Simulation summary

crystal  space group  theory  result
monoclinic Ti₃CS₃  #11  r2SCAN meta-GGA  shear modulus of elasticity 72.3 GPa; Young's modulus of elasticity 171 GPa; Poisson's ratio (μ) 0.18; ρ 3.92 g cm⁻³; bulk modulus under hydrostatic loading 87.8 GPa; universal elastic anisotropy index 0.17
tetragonal Pt₂IrRh  #99  r2SCAN meta-GGA  4d orbital population per Rh atom (occupied states) 8.1; centroid of the occupied Rh 4d PDOS (EF = 0) -3.29 eV; 5d orbital population per Ir atom (occupied states) 7.8; centroid of the occupied Ir 5d PDOS (EF = 0) -3.84 eV; 5d orbital population per Pt atom (occupied states) 8.9; centroid of the occupied Pt 5d PDOS (EF = 0) -3.67 eV
tetragonal ordered ZnTe₀.₅Se₀.₅  #122  r²SCAN+rVV10 shifted to the HSE06 gap  no(589 nm) 2.84; refractive index nc at 589 nm 2.86
MgSO4·5H2O  P-1  r²SCAN+rVV10  stiffness coefficient c11 50.5 GPa; stiffness coefficient c12 25.7 GPa; stiffness coefficient c13 17.9 GPa; stiffness coefficient c22 67.3 GPa; stiffness coefficient c23 19.4 GPa; stiffness coefficient c33 50.3 GPa
monoclinic C₂H₁₃B₁₁KNO  #12  r²SCAN+rVV10 shifted to the HSE06 gap  refractive index in the long-wavelength limit 1.74; high-frequency relative permittivity 3.02; refractive index at a wavelength of 589 nm 1.76; birefringence Δn at long wavelengths 0.078; birefringence Δn at 589 nm 0.085; Abbe number Vd 45
C8H12N2O4S2Zn  P21  r²SCAN+rVV10  2p orbital population per N atom (occupied states) 3.8; occupied N 2p band centre relative to the VBM -5.56 eV; 1s orbital population per H atom (occupied states) 0.7; occupied H 1s band centre relative to the VBM -6.20 eV; 3d orbital population per Zn atom (occupied states) 10; occupied Zn 3d band centre relative to the VBM -4.82 eV
rhombohedral GeO₂  #155  r2SCAN meta-GGA  Ge–O nearest-neighbor distance 1.73 Å
Cs3MoF6  I4/mmm  r²SCAN+U  magnetic moment 0.30 μ_B/atom
La2NiCuZn4  Amm2  r2SCAN meta-GGA  Cu–Zn nearest-neighbor distance 2.54 Å; Ni–Zn nearest-neighbor distance 2.55 Å; La–Ni nearest-neighbor distance 2.62 Å; La–Cu nearest-neighbor distance 2.78 Å
monoclinic InSr₂Ge  #11  r2SCAN meta-GGA  ε2 at 3 eV excluding the intraband (Drude) term 11; ε2 at 5 eV excluding the intraband (Drude) term 5.1
tetragonal ordered YMg₀.₇₅Cd₀.₂₅  #123  r2SCAN meta-GGA  ε2 at 0.5 eV excluding the intraband (Drude) term 27; ε2 at 0.75 eV excluding the intraband (Drude) term 18; ε2 at 1 eV excluding the intraband (Drude) term 16; ε2 at 1.25 eV excluding the intraband (Drude) term 18; ε2 at 1.5 eV excluding the intraband (Drude) term 21; ε2 at 2 eV excluding the intraband (Drude) term 16
Ba5Si  C2/m  r2SCAN meta-GGA  shear modulus of elasticity 6.5 GPa; Young's modulus of elasticity 16.0 GPa; Poisson's ratio (μ) 0.24; ρ 3.60 g cm⁻³; bulk modulus under hydrostatic loading 9.6 GPa; universal elastic anisotropy index 1.1